{"formula": "Sc2Ni12P7", "sg": "P-6", "case": "Hf_Sc center (15-fold site), 1 in 4", "xc": "MS1", "remark": "doubtful: it includes the strain energy of another functional's geometry", "substitution energy [eV]": 0.53}
{"formula": "Li2CdGeS4", "sg": "Pmn21", "xc": "DFT-LDA", "remark": "doubtful: it includes the strain energy of another functional's geometry", "formation energy [eV per atom]": -0.93}